Computed values

La$_2$Ni$_2$Pd$_4$B (I4/mmm, #139); WC; calculated band gap: 0.00 eV
CoCuSn4 (R-3m), (11-20) surface, 6.6 Å film; HSE; calculated band gap: 0.00 eV
BeCdSe2 (Pmc21); PBEsol+D3; calculated band gap: 1.42 eV
zirconium molybdate (C2/m, #12); r2SCANh; calculated band gap: 4.11 eV
Cu$_4$In$_2$SnSb (Pm, #6); GGA-PBEsol; calculated band gap: 0.00 eV
(11$\bar{2}$0) Ru$_3$PtAl$_4$ surface (R$\bar{3}$m, #166), 10.5 Å thick layer; HSE; calculated band gap: 0.00 eV
WCr, (001) film, about 12 Å thick, with Mo for the outermost W; GGA-PBEsol; calculated band gap: 0.00 eV
BaSr$_3$Sb$_4$O$_{14}$ (Amm2, #38); GGA-PBEsol; calculated band gap: 0.00 eV